Computed values

hexagonal close-packed Ru(10-10) with randomly deposited, annealed F at an areal density of 7.6 atoms/nm², mean of 2 samples, cut with its top layer 0.78 Å above the next, 92 Å² surface cell by LAK + Boltzmann transport (remark: the same calculation in r2SCAN missed its lab check) => degree of diffuse electron scattering, 1 - p (0 when purely specular) 0.810, current-direction-averaged slope of film resistivity versus inverse thickness per surface, thick-film limit 5.47 μΩ cm nm, resistivity increase due to surface scattering times film thickness, per surface, for thick films carrying current along [1-210] 7.28 μΩ cm nm, resistivity increase due to surface scattering times film thickness, per surface, for thick films carrying current along [0001] 3.67 μΩ cm nm
short-circuited Al(111)/wurtzite Al0.67Sc0.33N(0001)/Al(111) capacitor, 10 cation monolayers, alloy ordered with zigzag chains of the minor cation, misfit taken up by straining the fcc Al, atomically abrupt interfaces, no domain walls, numbering starts at the interface with negative polarization charge by r2SCAN+rVV10 (remark: not checked against measurements; an electrode reconstructed) => polar cation–anion offset (out of plane, cation plane no. 1) 0.49 Å, polar cation–anion offset (out of plane, cation plane no. 2) 0.51 Å, polar cation–anion offset (out of plane, cation plane no. 3) 0.52 Å, polar cation–anion offset (out of plane, cation plane no. 4) 0.51 Å, polar cation–anion offset (out of plane, cation plane no. 5) 0.51 Å, polar cation–anion offset (out of plane, cation plane no. 6) 0.51 Å
P4mm BaTiO3(001) slab between two RuO2-terminated SrRuO3(001) electrodes held at the same potential, 17 cation planes thick, ending in BaO, cubic perovskite SrRuO3 strained to fit the film, abrupt single-domain model, with Pb in place of all the outermost cations at its top interface by PBEsol with a finer k-mesh on r2SCAN+rVV10 geometries (remark: not checked against measurements) => energy of the up-polarized state relative to the down-polarized state 0.03 J m⁻²
amorphous indium gallium zinc oxide with an atomic ratio of In:Ga:Zn = 2:1:2, O atom (bonded to 1 In and 2 Zn; 3.71 Å from the defect) at an O vacancy (charge 0; the missing O was bonded to 1 In and 3 Zn; nearest metals Zn at 1.5 Å, Zn at 1.6 Å, In at 2.0 Å, Zn at 3.1 Å and Ga at 3.6 Å) by r²SCAN (remark: such values missed their lab check; a learned potential made the glass) => C_Q (e²qQ/h) of ¹⁷O 5.17 MHz, electric-field-gradient (EFG) asymmetry η 0.72
bare Rh(111), ordered monolayer of the phosphonic acid C12H27O3P (R-PO(OH)2 → RPO3H* + ½ H2, R = dodecyl), 4.02 molecules per nm², 1 per cell by rev-vdW-DF2 => number of gauche defects in the tails 0 per cell, mean molecule–substrate bond count 2 per molecule, bond length ⟨r(O_mol–Rh_surf)⟩ 2.13 Å
HfCl4/hydroxylated m-ZrO2(001), bridging OH density 7.5 nm⁻², molecularly adsorbed at 0.93 per nm² by HSE06-D3//r2SCAN+rVV10 (remark: not checked against measurements) => binding energy to the surface (negative if bound) -3.00 eV
m-HfO2(-111) surface with mixed hydroxylation, 2.3 bridging and 2.3 terminal OH per nm², reaction O-H* + Mo(NtBu)2(NMe2)2 → O-Mo(NtBu)2(NMe2)* + HNMe2 (first ligand exchange), 1.31 nm² surface cell by rev-vdW-DF2//r2SCAN+rVV10 (remark: r2SCAN+rVV10 missed its lab check on barriers; no saddle was found; the barrier from the intact adsorbed state is unknown) => Ea,overall incl. desorption (largest energy increase from any state to a later one) 0.77 eV
TiSi2 (#70), nickel diffusion via vacancies, Ti sublattice, paired with V_Ti, lattice parameters a < b < c, rich limits at the elemental references or the onset of spontaneous vacancy formation, other compounds not considered by r²SCAN (remark: this method missed its lab check; an upper bound; may be too low, as another hop didn't converge; diffusion in real samples may be far faster) => diffusion activation energy at the equilibrium vacancy concentration under Ti-rich conditions 7.79 eV, diffusion activation energy at the equilibrium vacancy concentration under Si-rich conditions 6.20 eV
beta-Si3N4, nitrogen on the silicon site, M_tot = 0 μ_B at q = -3, M_tot = 1 μ_B at q = -4, metastable state at q = -3 by DD-r2SCAN (remark: a lower electronic state was found; one charge is never the lowest (negative U); the same atoms are lower as another defect; an unsure charge correction; one vibration describes it poorly; such values missed their lab check) => S (q = -3, from the q = -4 geometry) 22, effective harmonic phonon energy of the q = -3 potential energy curve in the -3/-4 configuration coordinate diagram 59 meV, effective harmonic phonon energy of the q = -4 potential energy curve in the -3/-4 configuration coordinate diagram 55 meV, emission bandwidth at 0 K for hole capture by a center of charge -4 0.48 eV
amorphous In-Ga-Zn oxide (In:Ga:Zn = 1:1:2), O atom (bonded to 2 In and 2 Zn at 1.97 to 2.18 Å), defect-free, quenched sample 1 by r2SCAN with semicore states (remark: such values missed their lab check; a learned potential made the glass) => C_Q (e²qQ/h) of ¹⁷O -1.21 MHz
amorphous Ga2O3, O atom (bonded to 3 Ga; 2.86 Å from the defect) at interstitial H (charge -1; as H on metal; nearest metals Ga at 1.5 Å, Ga at 2.9 Å, Ga at 2.9 Å, Ga at 3.0 Å and Ga at 3.0 Å) by HSE06 on r2SCAN geometries (remark: such values missed their lab check; a learned potential made the glass; usually not the lowest form at this charge; includes a lasting rearrangement of the glass) => C_Q (e²qQ/h) of ¹⁷O 3.85 MHz
the gas-phase dissociation Al(OEt)⁺ → Al⁺ + OEt by ωB97M-V//ωB97X-D3(BJ) (remark: not checked against measurements; a structure keeps a stray imaginary mode) => dissociation energy at 0 K 1.95 eV
O-transfer step from adsorbed HCO to the W(110) surface, HCO* → CH* + O* by rev-vdW-DF2 (remark: not checked against measurements) => reaction energy for separately adsorbed reactants and products -1.98 eV
silicon-rich a-SiN:H ([H] = 13 at.%, cell composition Si52N56H16), reaction Si-Si + HF → Si-F + H-Si of one molecule with one Si-Si bond, representative site, bond length 2.33 Å, first shell of attacked Si: 3 N + 1 Si, first shell of leaving Si: 2 N + 2 Si at 102°, 111°, 134° to the bond by transition-state theory on r2SCAN+rVV10 (remark: not checked against measurements; the glass is a bond-switching model; other bonds change too; no tunnelling or back reaction) => log10(A/s⁻¹) at 25 °C (ZPE term included in A) 14.0, log10 of the first-order rate constant in s⁻¹ at 400 °C for a molecule adjacent to the bond 0.1, log10 of the reaction rate per bond in s⁻¹ at 400 °C, in equilibrium with the gas at 1 bar -3.6, log10(A/s⁻¹) at 400 °C (ZPE term included in A) 13.2, log10 of the first-order rate constant in s⁻¹ at 900 °C for a molecule adjacent to the bond 5.4, log10 of the reaction rate per bond in s⁻¹ at 900 °C, in equilibrium with the gas at 1 bar 0.4
amorphous indium gallium zinc oxide with an atomic ratio of In:Ga:Zn = 5:1:3, O atom (bonded to 2 In and 1 Ga at 1.83 to 2.20 Å), pristine, quenched model 1 by HSE06 on r2SCAN geometries (remark: such values missed their lab check; a learned potential made the glass) => C_Q (e²qQ/h) of ¹⁷O 4.73 MHz
subsurface interstitial H under the Al/Ir-terminated IrAl(110) surface, 2.0 H atoms/nm², most stable site up to 2.15 Å deep by rev-vdW-DF2 (remark: this method missed its lab check on pure metals) => hydrogen absorption energy E_abs referenced to gas-phase 1/2 H2 (negative values are exothermic) 0.78 eV, relative energy vs. surface H 1.38 eV
GaN(0001), with OH on three in four of the top Ga atoms and H2O on the rest, after adsorbing 5.7 HF per nm², removal of one surface atom as GaF3(g), 1.05 nm² cell by RPBE//r2SCAN+rVV10 (remark: not checked against measurements; a rebuilt layer, which a real surface needn't reach; an upper bound; the polar slab has an unscreened field; the starting surface has a lower form) => minimum removal energy over the sites sampled, any ligands coming from the surface 1.83 eV
reaction H2NCH2CH2NH2(g) → NH2CH2CH2NH(g) + H(g), parent molecule: ethylenediamine by PBE0-D3(BJ)//ωB97X-D3(BJ) (remark: not checked against measurements) => dissociation energy at 0 K 4.04 eV
gas-phase reaction GeMe3(NEtMe) → GeHMe3 + MeN=CHMe by PBE0-D3(BJ) (remark: not checked against measurements) => one-step enthalpy of the transition state relative to the reactants at 298 K 303.8 kJ mol⁻¹, ΔS‡ (298 K, 1 bar), one step 2 J/(mol K)
the gas-phase dissociation CoF(NH2) → Co(NH2) + F by ωB97M-V//ωB97X-D3(BJ) (remark: not checked against measurements; spin-contaminated) => dissociation energy at 0 K 5.31 eV
SiO2 (P3121), α-quartz structure, in compression along [10-10], other stresses relaxed by PBEsol => true compressive stress at 0.8% compression 0.56 GPa, true compressive stress at 2% compression 1.40 GPa, true compressive stress at 4% compression 2.91 GPa, true compressive stress at 6% compression 4.58 GPa, true compressive stress at 8% compression 6.39 GPa, true compressive stress at 10% compression 8.37 GPa
gaseous CuF(OH)⁻, singlet, anion of: fluoro(hydroxo)copper by ωB97X-D3(BJ) => zero-point vibrational energy 0.370 eV
electron-attachment-induced fragmentation of gaseous V(OH) into OH⁻ and a neutral vanadium atom by r2SCAN-D4//ωB97X-D3(BJ) (remark: not checked against measurements; a ground state's spin is unsure) => thermodynamic threshold energy at 0 K 3.34 eV
ReO3⁻ + NH2⁺ ion-pair channel of gas-phase ReO3(NH2) under electron impact by PBE0-D3(BJ)//ωB97X-D3(BJ) (remark: not checked against measurements) => thermodynamic threshold energy at 0 K 11.72 eV